First-principles data

DFT (r2SCAN) run on GeO₂/Ge(001) heterojunction with Sb replacing an interfacial Ge atom, 1.55×10¹⁴ per cm² (remark: an idealized interface; this method failed its lab check) finished: dopant segregation energy (interface minus Ge bulk) = -0.16 eV